Simulation summary

With r²SCAN, we obtain for SrIn4Ga2 (Cmmm) (remark: elastically unstable) an elastic stiffness constant C11 of 52.5 GPa, an elastic stiffness constant C12 of 38.4 GPa, an elastic stiffness constant C13 of 40.5 GPa, an elastic stiffness constant C22 of 63.6 GPa, an elastic stiffness constant C23 of 42.5 GPa and an elastic stiffness constant C33 of 42.5 GPa.
Calculations on ScSe2 (C2/m) with r²SCAN yield an elastic stiffness constant C11 of 145 GPa, an elastic stiffness constant C12 of 49.3 GPa, an elastic stiffness constant C13 of 41.8 GPa, an elastic stiffness constant C22 of 77.1 GPa, an elastic stiffness constant C23 of 57.2 GPa and an elastic stiffness constant C33 of 110 GPa.
Calculations on Ba2Y3Te6 (C2/m) with r2SCAN+rVV10 yield an elastic stiffness constant C44 of 28.8 GPa, an elastic stiffness constant C55 of 29.5 GPa, an elastic stiffness constant C66 of 23.1 GPa, an elastic stiffness constant C15 of -14.4 GPa, an elastic stiffness constant C25 of 12.8 GPa and an elastic stiffness constant C35 of -0.9 GPa.
With r²SCAN, we obtain for MgHfIrZn (F-43m) an elastic stiffness constant C11 of 183 GPa, an elastic stiffness constant C12 of 126 GPa and an elastic stiffness constant C44 of 85.1 GPa.
With r²SCAN, we obtain for Sr2Ge2S5 (P2_1/c) an elastic stiffness constant C46 of -3.6 GPa.
With r²SCAN, we obtain for CoAsS (Pca21) an elastic stiffness constant C11 of 344 GPa, an elastic stiffness constant C12 of 41.0 GPa, an elastic stiffness constant C13 of 44.0 GPa, an elastic stiffness constant C22 of 349 GPa, an elastic stiffness constant C23 of 40.8 GPa and an elastic stiffness constant C33 of 344 GPa.
Calculations on La3Ni2Cu2Si4 (Immm) with r²SCAN yield an elastic stiffness constant C44 of 54.9 GPa, an elastic stiffness constant C55 of 52.0 GPa and an elastic stiffness constant C66 of 51.1 GPa.
With r2SCAN+U, we obtain for MnCrO3 (P-1) an elastic stiffness constant C24 of 14.9 GPa, an elastic stiffness constant C25 of -11.8 GPa, an elastic stiffness constant C26 of 0.4 GPa, an elastic stiffness constant C34 of 34.9 GPa, an elastic stiffness constant C35 of -17.1 GPa and an elastic stiffness constant C36 of -0.6 GPa.
Calculations on C7H5Cl2O2Re (P2_1/m) with r2SCAN+rVV10 yield an elastic stiffness constant C44 of 1.9 GPa, an elastic stiffness constant C55 of 10.6 GPa, an elastic stiffness constant C66 of 4.9 GPa, an elastic stiffness constant C15 of 4.2 GPa, an elastic stiffness constant C25 of 1.0 GPa and an elastic stiffness constant C35 of -3.7 GPa.
Calculations on K2S3O6 (potassium trithionate) (Pnma) with r²SCAN yield an elastic stiffness constant C11 of 46.7 GPa, an elastic stiffness constant C12 of 12.6 GPa, an elastic stiffness constant C13 of 12.4 GPa, an elastic stiffness constant C22 of 34.1 GPa, an elastic stiffness constant C23 of 12.2 GPa and an elastic stiffness constant C33 of 21.6 GPa.
With r²SCAN, we obtain for ZrBe (Cmcm) an elastic stiffness constant C44 of 86.9 GPa, an elastic stiffness constant C55 of 102 GPa and an elastic stiffness constant C66 of 39.5 GPa.
Calculations on ZnIn2Te2Se2 (P1) with r2SCAN+rVV10 yield an elastic stiffness constant C24 of -6.8 GPa, an elastic stiffness constant C25 of 0.0 GPa, an elastic stiffness constant C26 of -0.2 GPa, an elastic stiffness constant C34 of -6.8 GPa, an elastic stiffness constant C35 of -0.2 GPa and an elastic stiffness constant C36 of 0.0 GPa.